Computed values

Cd<sub>2</sub>Zn<sub>4</sub>SeS<sub>5</sub> (No. 1) | DFT (LDA) | mean electron mass 0.12 electron masses